First-principles data

rev-vdW-DF2 predicts that the reaction Rh(C2H4)2(acac)* → Rh(C2H4)(acac)* + C2H4* on Rh(111) (acac: acetylacetonate) (remark: it probably has a faster way to split; DFT didn't follow the whole path) has a d(Rh–C) at the transition state for the bond being cleaved of 2.12 Å, a magnitude of the imaginary frequency at the transition state in the rigid-slab approximation of 195 cm⁻¹, a net QTAIM charge on the adsorbate in the transition state of -0.46 e and a ZPE correction to E_a,fwd of -0.06 eV.